monoclinic SrZn2(AsO4)2 (space group No. 14), neutral Va_O, O-rich conditions
functional: r²SCAN
formation energy: 2.61 eV

triclinic GaSe2 (space group No. 2), neutral Va_Se, Se-rich conditions
functional: r2SCAN+D4
formation energy: 0.87 eV